Within LDA, a (101)-oriented Li₆S₂Se surface in I4/mmm, no. 139 (d_slab = 15.8 Å) (remark: doubtful: it includes the strain energy of another functional's geometry) is found to have a surface energy of 0.55 J/m².
a (101̄0)-oriented Ca₃CuIn₃Si₂ surface in P6̄2m, no. 189 (d_slab = 12.5 Å) was studied in PET-OMat-S (machine-learned potential), where its surface energy equals 0.79 J/m².